Simulation summary

[HSE06] orthorhombic Cs2K3ClI4 (Immm): ΔH_f = -1.77 eV atom⁻¹
[HSE06] orthorhombic ordered Hf0.5Ti0.5Nb4 (Cmmm): ΔH_f = 0.06 eV atom⁻¹
[PBEsol] rhombohedral Lu2GaTe (R-3m): ΔH_f = -0.84 eV atom⁻¹
[N12] monoclinic Sc2WC2 (C2/c): ΔH_f = -0.46 eV atom⁻¹
[SCAN+rVV10] MgLi2SiSSe3 (Cm): ΔH_f = -1.18 eV atom⁻¹
[r2SCAN] orthorhombic CaYSi2 (Amm2): ΔH_f = -0.72 eV atom⁻¹
[HSE06] CsAg2F3 (Immm): ΔH_f = -1.63 eV atom⁻¹
[r2SCAN] orthorhombic MoPtNi2 (Pmm2): ΔH_f = -0.05 eV atom⁻¹
[optPBE-vdW] monoclinic Na2ZnSiSe2S2 (C2): ΔH_f = -0.95 eV atom⁻¹
[BEEF-vdW] orthorhombic In4GaPAs4 (Imm2): ΔH_f = -0.23 eV atom⁻¹
[MS0] tetragonal SrAlAgSn2 (I-4m2) (remark: doubtful: it includes the strain energy of another functional's geometry): ΔH_f = -0.36 eV atom⁻¹
[r2SCAN] orthorhombic Ba4P2O (Cmce): ΔH_f = -1.69 eV atom⁻¹
[r2SCAN] monoclinic Ca3SnPb2Te6 (C2/m): ΔH_f = -1.17 eV atom⁻¹
[r2SCAN] PbZn5S4Te2 (Cm): ΔH_f = -0.69 eV atom⁻¹
[PBEsol] Fe3Cu4Ga (P4/mmm): ΔH_f = 0.07 eV atom⁻¹
[HSE06] monoclinic In2GaAsBi2 (Cm) (remark: doubtful: it includes the strain energy of another functional's geometry): ΔH_f = 0.04 eV atom⁻¹
[optB86b-vdW] Ti3Pd (Pm-3n): ΔH_f = -0.36 eV atom⁻¹
[LDA] monoclinic Cd4Hg2S3Te3 (Cm) (remark: doubtful: it includes the strain energy of another functional's geometry): ΔH_f = -0.34 eV atom⁻¹
[r2SCAN] CsRbSn2O3 (C2): ΔH_f = -1.57 eV atom⁻¹
[LDA] Pd5InSe (P4/mmm) (remark: doubtful: it includes the strain energy of another functional's geometry): ΔH_f = -0.36 eV atom⁻¹
[HSE06] Y3Fe2Cd (P4/mmm) (remark: doubtful): ΔH_f = -0.12 eV atom⁻¹
[LDA] orthorhombic AgAuCuNbTe4 (P222) (remark: doubtful: it includes the strain energy of another functional's geometry): ΔH_f = -0.20 eV atom⁻¹
[LDA] tetragonal Cd2Zn2SeTe3 (P-4m2): ΔH_f = -0.40 eV atom⁻¹
[LDA] Zn8Se5Te3 (P3m1) (remark: doubtful: it includes the strain energy of another functional's geometry): ΔH_f = -0.52 eV atom⁻¹
[RPA@r2SCAN] TaIrSi (F-43m): ΔH_f = -0.70 eV atom⁻¹
[PBEsol] orthorhombic Ta3MoAsP3 (Amm2): ΔH_f = -0.84 eV atom⁻¹
[r2SCAN] tetragonal Ge3Te (P4/mmm): ΔH_f = 0.29 eV atom⁻¹
[RPA@r2SCAN] tetragonal RhCuGa2 (I-4m2): ΔH_f = -0.43 eV atom⁻¹
[PBEsol] orthorhombic CsRbPdCl4 (Pmmm): ΔH_f = -1.44 eV atom⁻¹
[PBEsol] rhombohedral Hf2VMo2 (R-3m): ΔH_f = 0.06 eV atom⁻¹
[LDA] Sr2ZrTiO6 (Pm) (remark: doubtful: it includes the strain energy of another functional's geometry): ΔH_f = -3.49 eV atom⁻¹
[vdW-DF2] monoclinic La2Ag3Zn (Cm) (remark: doubtful): ΔH_f = -0.42 eV atom⁻¹